Calculated properties

gas-phase reaction IrCl(CO)2 + H2 → IrH(CO)2 + HCl | ωB97M(2)//PBE0-D3(BJ) (remark: not checked against measurements) | enthalpy of reaction at 298 K 110.6 kJ/mol
gas-phase reaction AlF3 + H2S → AlF2(SH) + HF | r²SCAN-D4//PBE0-D3(BJ) (remark: not checked against measurements) | enthalpy of reaction at 298 K 63.8 kJ/mol
gas-phase reaction Al(OtBu)3 → Al(OH)(OtBu)2 + Me2C=CH2 | r²SCAN-D4//PBE0-D3(BJ) (remark: not checked against measurements) | enthalpy of reaction at 298 K 64.2 kJ/mol
gas-phase reaction MoO2Br2 + Si(NH2)(OSiH3)3 → MoO2(NH2)Br + SiBr(OSiH3)3, second reactant: a molecular model of an amino group on oxide; surface modeled: silicon oxynitride | ωB97M-V//ωB97X-D3(BJ) (remark: not checked against measurements) | ΔH_rxn at 298 K 16.1 kJ/mol | Gibbs free energy change for the reaction at 100 °C and 1 bar 16.0 kJ/mol | Gibbs free energy change for the reaction at 200 °C and 1 bar 16.1 kJ/mol | Gibbs free energy change for the reaction at 300 °C and 1 bar 16.2 kJ/mol | Gibbs free energy change for the reaction at 400 °C and 1 bar 16.2 kJ/mol
gas-phase ligand exchange NbH3Cp2 + SiH3N(CH3)2 → NbH2(N(CH3)2)Cp2 + SiH4 | r²SCAN-D4//ωB97X-D3(BJ) (remark: not checked against measurements) | ΔH_rxn at 298 K 68.4 kJ/mol
reaction of WBr₅ with SiH₄ to form W(SiH₃)Br₄ and HBr in the gas phase | ωB97M-V//ωB97X-D3(BJ) (remark: not checked against measurements; strong spin-orbit coupling is left out) | ΔH_rxn at 298 K 60.2 kJ/mol | Gibbs free energy change for the reaction at 100 °C and 1 bar 55.6 kJ/mol | Gibbs free energy change for the reaction at 200 °C and 1 bar 54.5 kJ/mol | Gibbs free energy change for the reaction at 300 °C and 1 bar 53.4 kJ/mol | Gibbs free energy change for the reaction at 400 °C and 1 bar 52.2 kJ/mol
reaction of Si(CH₃)₄ with SiH₄ to form CH₃Si(CH₃)₂SiH₃ and CH₄ in the gas phase | CCSD(T)//ωB97X-D3(BJ) (remark: not checked against measurements) | ΔH_rxn at 298 K 6.1 kJ/mol
gas-phase conversion of Zn(CH₃)₂ to Zn(CH₃)I via protonolysis by HI with release of CH₄ | CCSD(T)//ωB97X-D3(BJ) | ΔH_rxn at 298 K -171.9 kJ/mol